DFT results

Sn3Ge2Si (Cm, no. 8) / LDA (remark: doubtful: it includes the strain energy of another functional's geometry) / formation energy per atom 0.08 eV per atom
rock-salt hafnium(III) nitride (Fm-3m, no. 225), on the lattice of ScN / PBEsol (remark: doubtful) / bulk modulus 309 GPa; vs experimental value: unstrained HfN (rock salt, Fm-3m): bulk modulus = 306 GPa (from single-crystal elastic constants)